r2SCAN on HSE06 geometries predicts that germanium incorporated on the nitrogen sublattice (GeN) in gallium nitride (charge 0, spin 1/2, about C1 symmetry, nucleus: Ga with 3 N at 1.91 to 1.93 Å and 1 Ge at 2.33 Å, 2.33 Å from the atom with the most spin) has a nuclear quadrupole coupling constant (NQCC) of gallium-69 of 31.2 MHz and a N↑ − N↓ in the atom's Voronoi cell of 0.145 electrons.